Simulation summary

1. La8Ti8Sb7PO48 (space group P312), (11-20) slab: r²SCAN surface energy 2.0 J/m2